Simulation summary

Sr5Mg in P-62m
functional: hybrid DFT (HSE06)
remark: doubtful: the average over energy may be far from the value at the Fermi level itself, and can even change the other way
DOS within ~0.2 eV of E_F: 0.766 states/eV per atom